* Ta3S (P4/nmm), without spin polarization: r2SCAN+rVV10 crystal density 13.85 g/cm³, E_coh 7.56 eV per atom, Fermi-level density of states 0.56 per eV per atom
* Ru11HClO47 (P1): rev-vdW-DF2 crystal density 3.35 g/cm³, formation energy with respect to competing phases 29 meV/atom
* Cd2Sb2AsI (C2/c): r2SCAN+rVV10 crystal density 6.08 g/cm³, formation energy with respect to competing phases 9 meV/atom, E_coh 2.37 eV per atom
* Ni9O14 (P-1): r2SCAN+U crystal density 5.89 g/cm³, formation energy with respect to competing phases 78 meV/atom
* Zr3PS4 (R-3m): r2SCAN crystal density 3.98 g/cm³, formation energy with respect to competing phases 19 meV/atom, E_coh 5.75 eV per atom, Fermi-level density of states 0.22 per eV per atom
* Ta19Nb4Pb2 (I4/m): r2SCAN crystal density 15.15 g/cm³, formation energy with respect to competing phases 49 meV/atom, E_coh 7.26 eV per atom, Fermi-level density of states 1.07 per eV per atom
* Bi2Sb3As3O12 (P-1): r2SCAN crystal density 5.81 g/cm³, formation energy with respect to competing phases 30 meV/atom, E_coh 4.08 eV per atom
* Mg2Hf3Se8 (P213): r2SCAN+rVV10 crystal density 6.14 g/cm³, formation energy with respect to competing phases 39 meV/atom, E_coh 4.97 eV per atom